Simulation summary

WC run on Nb₂WCN₂ [Pm, monoclinic] finished: density of states N(E) averaged over approximately EF ± 0.4 eV = 0.193 states/eV per atom
vdW-DF3-opt2 run on CoGe2 [Cmce], +3% biaxial strain in the (100) plane finished: density of states N(E) averaged over approximately EF ± 0.4 eV = 0.515 states/eV per atom
PBEsol run on La2IrAg [P21/m] finished: density of states N(E) averaged over approximately EF ± 0.4 eV = 0.720 states/eV per atom, isotropic shear modulus μ (Hill approximation) = 19.07 GPa, E_Hill = 51.95 GPa, Poisson's ratio νH in the Hill approximation = 0.362, longitudinal sound speed in the polycrystalline material = 3.069 km/s, polycrystalline transverse sound velocity = 1.428 km/s
LDA run on ZrSnSe₂Te₂ [Pm, monoclinic] finished: density of states N(E) averaged over approximately EF ± 0.4 eV = 0.385 states/eV per atom
r2SCAN+D3(BJ) run on HfWTiN₃ [P3̄m1, trigonal], constrained to the HfZrTiN₃ lattice finished: density of states N(E) averaged over approximately EF ± 0.4 eV = 0.484 states/eV per atom
LDA run on Nb₁₀SnPb [C2/m, monoclinic], -2.25% uniaxial strain parallel to [100] finished: density of states N(E) averaged over approximately EF ± 0.4 eV = 0.817 states/eV per atom, E_strain = 4.028 meV per atom, axial stress under uniaxial loading (tensile positive) = -3.286 GPa
r2SCAN+SOC run on ordered Ba₀.₅Sr₀.₅FeO₃ [Fm3̄m, cubic] finished: density of states N(E) averaged over approximately EF ± 0.4 eV = 0.171 states/eV per atom, largest on-site spin moment = 3.424 μB, maximum absolute site-resolved orbital moment m_orb = 0.013 μB, energy of mixing ΔE_mix (reference states: BaFeO₃ and SrFeO₃, both in space group Pm3̄m) = 9.995 meV per atom
PBEsol+U run on paramontroseite VO2 [Pnma], -2.4% biaxial strain in the (010) plane finished: density of states N(E) averaged over approximately EF ± 0.4 eV = 0.387 states/eV per atom, degree of spin polarisation around EF = 100 %, largest on-site spin moment = 1.145 μB
LDA run on InGa₂Te₂ [Cm, monoclinic] finished: density of states N(E) averaged over approximately EF ± 0.4 eV = 0.323 states/eV per atom, energy of mixing ΔE_mix (reference states: In₃Te₂ and Ga₃Te₂, both in space group R3̄m) = 4.069 meV per atom
optB86b-vdW run on Y₃Bi₅O₄ [C2, monoclinic] finished: density of states N(E) averaged over approximately EF ± 0.4 eV = 0.350 states/eV per atom
PBEsol+SOC run on CoO (cobaltous oxide) [R3m, rhombohedral] finished: density of states N(E) averaged over approximately EF ± 0.4 eV = 0.858 states/eV per atom, largest on-site spin moment = 1.994 μB, maximum absolute site-resolved orbital moment m_orb = 0.106 μB [expt.: CoO (rock salt, Fm-3m): ordered moment = 3.7 μB (for Co)]
HSE06 run on Ge₅Se₆ [C2/m, monoclinic] finished: density of states N(E) averaged over approximately EF ± 0.4 eV = 0.360 states/eV per atom